Calculated properties

r²SCAN predicts that a Ga atom (bonded to 5 O; 3.51 Å from the defect) at interstitial H (charge -1; as a hydroxyl; nearest metals In at 2.6 Å, Ga at 2.6 Å, In at 2.8 Å, In at 2.8 Å and In at 3.1 Å) in amorphous ternary oxide containing indium and gallium in a mole ratio of 3 to 1 (remark: such values missed their lab check; a learned potential made the glass; it may ionize in a larger cell; metals trap two of the electrons, and in HSE06 such forms are almost never as stable as charge +1; includes a lasting rearrangement of the glass) has a C_Q (e²qQ/h) of ⁷¹Ga of 7.8 MHz and a quadrupolar asymmetry of 0.23.

HSE06 on r²SCAN geometries predicts that a Ga atom (bonded to 5 O; 2.81 Å from the defect) at interstitial H (charge -1; as H on metal; nearest metals Ga at 1.6 Å, Ga at 1.9 Å, Ga at 2.8 Å, Ga at 2.9 Å and Ga at 2.9 Å) in Ga2O3 in the amorphous phase (remark: such values missed their lab check; a learned potential made the glass; usually not the lowest form at this charge) has a C_Q (e²qQ/h) of ⁷¹Ga of 12.6 MHz.

r²SCAN gives a Ga atom (bonded to 4 O; 3.41 Å from the defect) at interstitial H (charge -1; as a hydroxyl; nearest metals Zn at 2.4 Å, Ga at 2.5 Å, Zn at 2.6 Å, Ga at 2.7 Å and Zn at 2.7 Å) in amorphous phase of In-Ga-Zn-O with 1:2:1 cation stoichiometry (remark: such values missed their lab check; a learned potential made the glass; it may ionize in a larger cell; metals trap two of the electrons, and in HSE06 such forms are almost never as stable as charge +1) a C_Q (e²qQ/h) of ⁷¹Ga of 21.5 MHz and a quadrupolar asymmetry of 0.59.

r²SCAN predicts that a Ga atom (bonded to 6 O; 3.78 Å from the defect) at an O vacancy holding one H (charge +1; as H on metal; the missing O was bonded to 2 In and 1 Ga; nearest metals Ga at 1.7 Å, In at 2.1 Å, In at 3.3 Å, In at 3.5 Å and Ga at 3.6 Å) in amorphous phase of In-Ga-Zn-O with 2:3:1 cation stoichiometry (remark: such values missed their lab check; a learned potential made the glass) has a C_Q (e²qQ/h) of ⁷¹Ga of 5.1 MHz and a quadrupolar asymmetry of 0.82.

HSE06 on r²SCAN geometries gives a Ga atom (bonded to 5 O at 1.80 to 2.20 Å) in amorphous phase of In-Ga-Zn-O with 2:1:2 cation stoichiometry (defect-free quenched configuration #2) (remark: such values missed their lab check; a learned potential made the glass; the sign means little, as η is near 1) a C_Q (e²qQ/h) of ⁷¹Ga of 28.1 MHz.

HSE06 on r²SCAN geometries gives a Ga atom (bonded to 5 O at 1.84 to 2.03 Å) in amorphous In-Ga-Zn oxide (In:Ga:Zn = 1:4:1) (defect-free, quenched sample 1) (remark: such values missed their lab check; a learned potential made the glass) a C_Q (e²qQ/h) of ⁷¹Ga of -21.3 MHz.

r²SCAN predicts that a Ga atom (bonded to 5 O; to 6 O without the defect; 2.12 Å from the defect) at an O vacancy (charge +2; the missing O was bonded to 3 Ga and 1 Zn; nearest metals Ga at 2.1 Å, Ga at 2.3 Å, Ga at 2.8 Å, Zn at 2.9 Å and Ga at 3.1 Å) in amorphous Ga-Zn oxide (Ga:Zn = 5:1) (remark: such values missed their lab check; a learned potential made the glass; includes a lasting rearrangement of the glass) has a C_Q (e²qQ/h) of ⁷¹Ga of 20.9 MHz and a quadrupolar asymmetry of 0.62.

r²SCAN predicts that a Ga atom (bonded to 4 O; 3.73 Å from the defect) at interstitial H (charge -1; as H on metal; nearest metals In at 1.8 Å, Ga at 2.7 Å, In at 2.9 Å, Ga at 3.3 Å and Ga at 3.7 Å) in amorphous phase of In-Ga-Zn-O with 2:2:1 cation stoichiometry (remark: such values missed their lab check; a learned potential made the glass; usually not the lowest form at this charge; includes a lasting rearrangement of the glass) has a C_Q (e²qQ/h) of ⁷¹Ga of 9.1 MHz and a quadrupolar asymmetry of 0.51.

HSE06 on r²SCAN geometries gives a Ga atom (bonded to 5 O; 3.66 Å from the defect) at an O vacancy holding one H (charge -1; as H on metal; the missing O was bonded to 3 Ga and 1 Zn; nearest metals Ga at 2.0 Å, Ga at 2.2 Å, Ga at 2.4 Å, Zn at 2.4 Å and Ga at 3.0 Å) in amorphous In-Ga-Zn oxide (In:Ga:Zn = 1:3:2) (remark: such values missed their lab check; a learned potential made the glass; it may ionize in a larger cell; metals trap two of the electrons, and in HSE06 such forms are almost never as stable as charge +1; includes a lasting rearrangement of the glass) a C_Q (e²qQ/h) of ⁷¹Ga of -10.3 MHz.

r²SCAN gives a Ga atom (bonded to 4 O; 3.80 Å from the defect) at interstitial H (charge +1; as a hydroxyl; nearest metals Ga at 2.4 Å, In at 2.7 Å, Ga at 2.8 Å, Ga at 3.0 Å and In at 3.2 Å) in amorphous In-Ga oxide (In:Ga = 2:1) (remark: such values missed their lab check; a learned potential made the glass) a C_Q (e²qQ/h) of ⁷¹Ga of -23.6 MHz and a quadrupolar asymmetry of 0.81.

HSE06 on r²SCAN geometries predicts that a Ga atom (bonded to 4 O; 2.96 Å from the defect) at interstitial H (charge +1; as a hydroxyl; nearest metals Zn at 2.4 Å, In at 2.5 Å, Zn at 2.6 Å, In at 2.7 Å and Ga at 3.0 Å) in amorphous phase of In-Ga-Zn-O with 4:2:3 cation stoichiometry (remark: such values missed their lab check; a learned potential made the glass; the sign means little, as η is near 1) has a C_Q (e²qQ/h) of ⁷¹Ga of 13.5 MHz.

HSE06 on r²SCAN geometries gives a Ga atom (bonded to 4 O; 3.68 Å from the defect) at interstitial H (charge -1; as H on metal; nearest metals In at 1.8 Å, In at 2.0 Å, In at 3.3 Å, Zn at 3.4 Å and Ga at 3.4 Å) in a-InGaZnO4 at a low density of 5.53 g/cm³ (remark: such values missed their lab check; a learned potential made the glass; usually not the lowest form at this charge) a C_Q (e²qQ/h) of ⁷¹Ga of 12.8 MHz.

r²SCAN gives a Ga atom (bonded to 4 O at 1.83 to 1.88 Å) in amorphous phase of In-Ga-Zn-O with 5:1:6 cation stoichiometry (defect-free quenched configuration #2) (remark: such values missed their lab check; a learned potential made the glass) a C_Q (e²qQ/h) of ⁷¹Ga of 19.3 MHz and a quadrupolar asymmetry of 0.59.

HSE06 on r²SCAN geometries predicts that a Ga atom (bonded to 4 O; 3.42 Å from the defect) at an O vacancy holding two H (charge +2; as one H on metal and a hydroxyl; the missing O was bonded to 4 In; nearest metals In at 2.0 Å, In at 2.2 Å, In at 2.3 Å, In at 2.5 Å and Ga at 3.5 Å) in amorphous phase of In-Ga-Zn-O with 3:1:2 cation stoichiometry (remark: such values missed their lab check; a learned potential made the glass; includes a lasting rearrangement of the glass) has a C_Q (e²qQ/h) of ⁷¹Ga of 26.9 MHz.

LAK on r²SCAN geometries predicts that a Ga atom (bonded to 4 O at 1.81 to 1.84 Å) in amorphous phase of In-Ga-Zn-O with 1:1:4 cation stoichiometry (defect-free quenched configuration #2) (remark: such values missed their lab check; a learned potential made the glass) has a C_Q (e²qQ/h) of ⁷¹Ga of -11.4 MHz.

r²SCAN predicts that a Ga atom (bonded to 4 O; 3.82 Å from the defect) at interstitial H (charge +1; as a hydroxyl; nearest metals Zn at 2.6 Å, In at 2.6 Å, In at 2.8 Å, Zn at 2.8 Å and Ga at 3.0 Å) in amorphous phase of In-Ga-Zn-O with 1:1:2 cation stoichiometry (remark: such values missed their lab check; a learned potential made the glass; the sign means little, as η is near 1) has a C_Q (e²qQ/h) of ⁷¹Ga of -15.2 MHz and a quadrupolar asymmetry of 0.90.

r²SCAN gives a Ga atom (with a share of the trapped electrons; neighbours O at 1.82, 1.90 and 1.95 Å; nearest metal In at 2.71 Å; 1.67 Å from the defect) at an O vacancy (charge 0; the missing O was bonded to 1 In and 2 Ga; nearest metals In at 1.5 Å, Ga at 1.7 Å, Ga at 2.8 Å, Zn at 3.2 Å and Zn at 3.3 Å) in amorphous phase of In-Ga-Zn-O with 2:1:1 cation stoichiometry (remark: such values missed their lab check; a learned potential made the glass) a C_Q (e²qQ/h) of ⁷¹Ga of -16.8 MHz and a quadrupolar asymmetry of 0.72.

LAK on r²SCAN geometries gives a Ga atom (bonded to 4 O; 3.96 Å from the defect) at an O vacancy holding one H (charge -1; as H on metal; the missing O was bonded to 1 Ga and 3 Zn; nearest metals Zn at 1.4 Å, Zn at 1.4 Å, Zn at 1.6 Å, Zn at 3.4 Å and Zn at 3.4 Å) in amorphous In-Ga-Zn oxide (In:Ga:Zn = 1:3:6) (remark: such values missed their lab check; a learned potential made the glass; metals trap two of the electrons, and in HSE06 such forms are almost never as stable as charge +1) a C_Q (e²qQ/h) of ⁷¹Ga of -20.9 MHz.

HSE06 on r²SCAN geometries predicts that a Ga atom (bonded to 5 O; 3.76 Å from the defect) at an O vacancy (charge 0; the missing O was bonded to 3 In; nearest metals In at 1.7 Å, In at 2.0 Å, In at 2.6 Å, Zn at 3.3 Å and In at 3.6 Å) in amorphous phase of In-Ga-Zn-O with 3:1:1 cation stoichiometry (remark: such values missed their lab check; a learned potential made the glass) has a C_Q (e²qQ/h) of ⁷¹Ga of 13.5 MHz.

HSE06 on r²SCAN geometries predicts that a Ga atom (bonded to 5 O and 1 H; to 5 O without the defect; 2.03 Å from the defect) at interstitial H (charge -1; as H on metal; nearest metals Ga at 1.6 Å, Ga at 2.0 Å, Ga at 2.4 Å, In at 3.1 Å and Ga at 3.2 Å) in amorphous ternary oxide containing indium and gallium in a mole ratio of 1 to 5 (remark: such values missed their lab check; a learned potential made the glass; usually not the lowest form at this charge; the sign means little, as η is near 1) has a C_Q (e²qQ/h) of ⁷¹Ga of 13.0 MHz.

r²SCAN with semicore states gives a Ga atom (bonded to 4 O at 1.83 to 1.86 Å) in amorphous In-Ga-Zn oxide (In:Ga:Zn = 4:1:1) (defect-free, quenched sample 1) (remark: such values missed their lab check; a learned potential made the glass; the sign means little, as η is near 1) a C_Q (e²qQ/h) of ⁷¹Ga of -9.2 MHz.

HSE06 on r²SCAN geometries predicts that a Ga atom (bonded to 4 O; 1.87 Å from the defect) at an O vacancy (charge +2; the missing O was bonded to 1 In and 2 Ga; nearest metals Ga at 1.9 Å, In at 2.5 Å, Ga at 2.7 Å, In at 3.4 Å and Ga at 3.5 Å) in amorphous ternary oxide containing indium and gallium in a mole ratio of 1 to 1 (remark: such values missed their lab check; a learned potential made the glass; includes a lasting rearrangement of the glass) has a C_Q (e²qQ/h) of ⁷¹Ga of 16.6 MHz.